Calculated properties

AcTl2O [P4/nmm] by r2SCAN+rVV10 → Im ε_inter at ħω = 0.5 eV 5.8, Im ε_inter at ħω = 0.75 eV 6.4, Im ε_inter at ħω = 1 eV 12, Im ε_inter at ħω = 1.25 eV 18, Im ε_inter at ħω = 1.5 eV 21, Im ε_inter at ħω = 2 eV 17
YInGa₂Cl₆ [R3] by r2SCAN+rVV10 → n-type DOS effective mass 6.4 m_0, effective conduction band density of states (300 K) 4e+20 per cm³, splitting between the lowest and second-lowest conduction bands 0.44 eV, hole effective mass m_p* 3.0 m_0, m_dh* 3.4 m_0, VB effective density of states at 300 K 1.6e+20 per cm³
BaCo(SeO₄)₂ [R-3] by r2SCAN+U → magnetization M 0.25 μB per atom
LaNi₂Ge₂ [P4/nmm] by r2SCAN meta-GGA → Im ε_inter at ħω = 3 eV 11, Im ε_inter at ħω = 5 eV 8.5
Na6(PO4)2·H2O [C2/c] by r2SCAN meta-GGA → elastic modulus c46 0.3 GPa
MoPt₇ [I4/mmm] by r2SCAN meta-GGA → elastic modulus c11 345 GPa, elastic modulus c12 243 GPa, elastic modulus c13 230 GPa, elastic modulus c33 355 GPa, elastic modulus c44 100 GPa, elastic modulus c66 123 GPa
Na3Np2SbTe6 [C2/m] by r2SCAN+rVV10 → abs(m_spin) on Np (SOC) 3.71 μB
SrRhCuAs₂ [I-4m2] by r2SCAN meta-GGA → ε′(633 nm) -4.8, imaginary relative permittivity (2nk) at 633 nm 8.4
Ba₂Cu₂FeF₁₁ [P3₂] by r2SCAN+U shifted to the HSE06 gap → n_∞ 1.53, ε_∞ 2.34, real refractive index (589 nm) 1.54, birefringence Δn at long wavelengths 0.014, refractive-index anisotropy at 589 nm 0.015, ν_d 67
Cs₂Hg₃Ge₂S₈ [P-1] by r2SCAN+rVV10 → shear modulus 9.4 GPa, Young's modulus E 24.6 GPa, Poisson's ratio ν 0.30, volumetric mass density 5.06 g/cm3, incompressibility K 19.7 GPa, A^U 1.5
Mg₃₀ZnCrO₃₂ [P4/mmm] by r2SCAN+U → m_e* (∥ ab) 23 m_0
K₂Tl₂S₃ [C2/m] by HSE06 hybrid DFT → calculated smallest valence-to-conduction band separation at the same k-point 1.23 eV, calculated E_gap with SO coupling 1.03 eV, calculated lowest direct energy gap with spin–orbit effects 1.24 eV